First-principles data

Formula, Case, Theory, Remark, Stable charge with the Fermi level at the VBM of InAs [e], Stable charge with the Fermi level at the CBM of InAs [e]
As_In near the HfO2/In-terminated InAs(001) interface, "cation-terminated InAs(001)/HfO2, lower face, interface 2, 0.9 Å inside the InAs, 2 As + 2 O site coordination", TASK, one site in one model; shallow levels aren't counted, 2, 0.00